r2SCAN+rVV10 gives sodium aluminum germanide (Na5Al32Ge4) [P4mm] a crystallographic density D_x of 2.87 g/cm3, a signed distance to the hull of all other phases (positive above) of 29 meV per atom, an E_coh of 3.50 eV per atom and a total DOS at the Fermi energy of 0.30 per eV per atom.
r²SCAN predicts that Sr2TaO3N [Immm] has a magnetization M of 0.00 μB per atom.
RPBE predicts that a (10-11) slab of barium platinum antimonide (BaPtSb) [P-6m2] has an adsorption energy of intact O2 (RPBE) of -1.74 eV.
r²SCAN gives molybdenum nitride (Mo19N27) [P31m] a formation energy of -0.49 eV per atom.
r²SCAN gives KSr7Ir4Ta4O24 [P-1] (remark: the magnetic order is undecided) a magnetization M of 0.02 μB per atom.
r²SCAN predicts that the (21-31) beta-tellurium(VI) oxide surface has a valence band maximum below the vacuum level of 6.34 eV.
r²SCAN gives lithium fluoride [P63/mmc] a formation energy of -3.15 eV per atom. Experimentally, LiF (Fm-3m) has a formation enthalpy of -616 kJ/mol (298 K).
r²SCAN predicts that CuCrO2 [R-3m] has a shear modulus of 60 GPa and a Young's modulus E of 161 GPa.
the study of adsorption in HSE06 (starting from r2SCAN's structures) gives the (110) intermetallic Ni2BeAl surface [Fm-3m] an E_ads of COOH (HSE06) of -1.39 eV, an E_ads of HCOO (HSE06) of -1.84 eV and an adsorption energy of COOH relative to that of HCOO at the HSE06 level of 0.45 eV.
r2SCAN+rVV10 gives InN [P4/nmm] a crystallographic density D_x of 7.19 g/cm3, an E_coh of 3.24 eV per atom and a total DOS at the Fermi energy of 0.008 per eV per atom. In experiments on InN (P63mc), the density is 6.81 g/cm³ (298 K) and the cohesive energy is 3.86 eV per atom (heats of formation).
r²SCAN predicts that the (010) intermetallic CoNi2 surface [Cmcm] has an E_vac − E_F of 4.80 eV.
r2SCAN+rVV10 predicts that the (010) H3 I1 Li2 O6 surface [P21/m] has a valence band maximum below the vacuum level of 7.07 eV.
r2SCAN+rVV10 predicts that As2 Se4 Si1 [P42/m] has a compression modulus of 16 GPa.
r²SCAN predicts that hafnium zirconium nitride (Hf6Zr3N) [Cmc21] has a formation energy of -0.42 eV per atom.
r²SCAN gives Ag4 Mn1 O32 Ru3 S8 [C2/m] a crystallographic density D_x of 4.22 g/cm3, a signed distance to the hull of all other phases (positive above) of -2 meV per atom and an E_coh of 4.31 eV per atom.
HSE06 gives AgBe2AlTe4 [I-42m] a calculated band gap of 2.43 eV.
r²SCAN predicts that intermetallic Co2NiSn6 [Immm] has a volume per atom of 19.5 Å3/atom.
r²SCAN predicts that the V(Al)^× defect in intermetallic TaNi13Pd2Al4 [P4/m] has a total magnetic moment change ΔM upon vacancy formation of 2.16 μB.
r²SCAN predicts that lanthanum palladium antimonide (LaPd5Sb) [R-3] has a formation energy of -0.69 eV per atom.
r²SCAN gives a (111) slab of eta carbide (Fe2C) a surface energy γ of 2.04 J/m2.
PBEsol gives intermetallic Ta3Al [Pm-3n] a magnetization M of 0.00 μB per atom.
HSE06 predicts that magnesium mercury sulfide (Mg2HgS3) [Cmc21] has a calculated minimum direct band gap of 3.02 eV.
r2SCAN+U+rVV10 gives Ni1 O7 Se2 [P-1] a magnetization M of 0.00 μB per atom.
r2SCAN+U gives Mo1 O6 Te1 [Pc] a magnetization M of 0.00 μB per atom.